| formula | functional | remark | result |
|---|---|---|---|
| HCHO* dissociation to HCO* + H* at the (111) surface of platinum | harmonic transition-state theory on optB88-vdW//rev-vdW-DF2 | the same calculation in rev-vdW-DF2 missed its lab check on barriers | log₁₀ of the forward rate constant kf (s⁻¹) at 200 °C 11.7; log₁₀ of the forward rate constant kf (s⁻¹) at 300 °C 11.9; log₁₀ of the forward rate constant kf (s⁻¹) at 400 °C 12.1; log10 of the backward rate constant in site⁻¹ s⁻¹ at 300 °C and unit coverages 2.9; log10 of the reactive sticking coefficient at 300 °C -0.5 |
| AlHI2(a) → AlI2(a) + H(a) on CoAl(110)-Al/Co | harmonic transition-state theory on RPBE//rev-vdW-DF2 | an adsorbate has partly split; only an estimate, as no saddle converged | log₁₀ of the forward rate constant kf (s⁻¹) at 200 °C 12.1; log₁₀ of the forward rate constant kf (s⁻¹) at 300 °C 12.2; log₁₀ of the forward rate constant kf (s⁻¹) at 400 °C 12.2 |
| the reaction Mo((CH3)3CN)2(N(CH3)2)* → Mo((CH3)3CN)(N(CH3)2)* + (CH3)3CN* on Si-terminated hexagonal MoSi2(10-11) | harmonic transition-state theory on optB88-vdW//rev-vdW-DF2 | the same calculation in rev-vdW-DF2 missed its lab check on barriers | log₁₀ of the forward rate constant kf (s⁻¹) at 200 °C 5.0; log₁₀ of the forward rate constant kf (s⁻¹) at 300 °C 6.3; log₁₀ of the forward rate constant kf (s⁻¹) at 400 °C 7.3; log10 of the backward rate constant in site⁻¹ s⁻¹ at 300 °C and unit coverages 2.8 |
| CH2NH(a) → CH2N(a) + H(a) on NiSi(111)-Ni/Si | harmonic transition-state theory on RPBE//rev-vdW-DF2 | - | log₁₀ of the forward rate constant kf (s⁻¹) at 200 °C -0.8; log₁₀ of the forward rate constant kf (s⁻¹) at 300 °C 1.7; log₁₀ of the forward rate constant kf (s⁻¹) at 400 °C 3.5; log10 of the backward rate constant in site⁻¹ s⁻¹ at 300 °C and unit coverages 0.2; log10 of the reactive sticking coefficient at 300 °C -2.3 |
| surface reaction SiClOH_ads → OH_ads + SiCl_ads on Mo3Si(110), Si termination | harmonic transition-state theory on rev-vdW-DF2 | this method missed its lab check on barriers | log₁₀ of the forward rate constant kf (s⁻¹) at 200 °C 8.6; log₁₀ of the forward rate constant kf (s⁻¹) at 300 °C 9.4; log₁₀ of the forward rate constant kf (s⁻¹) at 400 °C 9.9; log10 of the backward rate constant in site⁻¹ s⁻¹ at 300 °C and unit coverages 10.1 |
| CHC* dissociation to C2* + H* at the (111) surface of nickel | harmonic transition-state theory on r2SCAN+rVV10//rev-vdW-DF2 | the same calculation in rev-vdW-DF2 missed its lab check on barriers | log₁₀ of the forward rate constant kf (s⁻¹) at 200 °C 1.2; log₁₀ of the forward rate constant kf (s⁻¹) at 300 °C 3.3; log₁₀ of the forward rate constant kf (s⁻¹) at 400 °C 4.8; log10 of the backward rate constant in site⁻¹ s⁻¹ at 300 °C and unit coverages 6.3 |
| loss of one Cl atom from adsorbed SiCl2I2 to the surface, forming SiClI2* and Cl*, on Si-terminated NiSi2(111) | harmonic transition-state theory on r2SCAN+rVV10//rev-vdW-DF2 | the same calculation in rev-vdW-DF2 missed its lab check on barriers; a lower path, on which other bonds change too, may exist | log₁₀ of the forward rate constant kf (s⁻¹) at 200 °C 2.1; log₁₀ of the forward rate constant kf (s⁻¹) at 300 °C 4.1; log₁₀ of the forward rate constant kf (s⁻¹) at 400 °C 5.5; log10 of the backward rate constant in site⁻¹ s⁻¹ at 300 °C and unit coverages -7.4; log10 of the reactive sticking coefficient at 300 °C -8.3 |
| fragmentation of surface-bound SiHN(CH3)2 into N(CH3)2 and SiH adsorbates on ZrSi2(021) (Si as the terminating layer, unit cell edges c < a < b) | harmonic transition-state theory on rev-vdW-DF2 | this method missed its lab check on barriers | log₁₀ of the forward rate constant kf (s⁻¹) at 200 °C 8.7; log₁₀ of the forward rate constant kf (s⁻¹) at 300 °C 9.3; log₁₀ of the forward rate constant kf (s⁻¹) at 400 °C 9.7; log10 of the backward rate constant in site⁻¹ s⁻¹ at 300 °C and unit coverages 3.1 |